Computed values

Sr3RhC3N3 (No. 176) | HSE06 hybrid DFT | calculated least direct gap 1.81 eV
cesium rubidium potassium telluride CsRbKTe3 (No. 38) | r2SCAN meta-GGA | calculated least direct gap 1.19 eV
BaSmCuS3 (Cmcm) | HSE06 hybrid DFT (remark: 4f levels left out) | calculated least direct gap 2.23 eV
sodium manganese fluoride NaMn2F5 (No. 2) | r2SCAN meta-GGA | calculated least direct gap 2.78 eV
FeAsS (iron arsenic sulfide) (No. 43) | HSE06 hybrid DFT | calculated least direct gap 1.44 eV; vs expt.: FeAsS (P21/c): band gap = 0.78 eV
rock-salt CsBr (Fm-3m) | HSE06 hybrid DFT | calculated least direct gap 5.46 eV; vs expt.: CsBr (Pm-3m): band gap = 7.3 eV
YLuO2I2 (No. 160) | HSE06 hybrid DFT | calculated least direct gap 3.18 eV
KZnCrO3 (R3m) | HSE06 hybrid DFT | calculated least direct gap 3.68 eV
calcium cobalt technetium oxide Ca3CoTc4O12 (No. 6) | r2SCAN+U | calculated least direct gap 1.29 eV
Cu13Ti5Se16 (I-4) | r2SCAN+rVV10 | calculated least direct gap 0.77 eV
Lu3O6B (No. 62) | r2SCAN meta-GGA | calculated least direct gap 4.10 eV
sodium chromium fluoride Na2CrF4 (No. 14) | r2SCAN+U | calculated least direct gap 2.58 eV